With PBEsol, we obtain for the neutral point defect Te_Ni in 1T-NiTe2 (27-atom cell) (remark: doubtful) a DOS within ~0.4 eV of E_F of 0.512 states/eV per atom. With PBE, we obtain for the neutral point defect V_C in Zr2CN in P4/mmm (32-atom cell) a DOS within ~0.4 eV of E_F of 0.261 states/eV per atom. With AM05, we obtain for LaRhGe3 in Fmm2 (under +1.2% of biaxial strain in the (110) plane (on the ordered crystal's own axes)) a DOS within ~0.4 eV of E_F of 0.333 states/eV per atom. With revPBE, we obtain for RhAl3 in Pm-3m a DOS within ~0.4 eV of E_F of 0.304 states/eV per atom. Calculations on the neutral point defect V_S in GeSSe in P-3m1 (54-atom cell) with vdW-DF-cx yield a DOS within ~0.4 eV of E_F of 0.225 states/eV per atom. With PW91+U, we obtain for a neutral O interstitial in VNbC2 in R-3m (28-atom cell) a DOS within ~0.4 eV of E_F of 0.412 states/eV per atom. Calculations on Al substituting for In in PtIn2 in Fm-3m (1 in 16) with r²SCAN yield a DOS within ~0.4 eV of E_F of 0.404 states/eV per atom. Calculations on RuNi2Si6 in P-3m1 with PBEsol yield a DOS within ~0.4 eV of E_F of 0.276 states/eV per atom.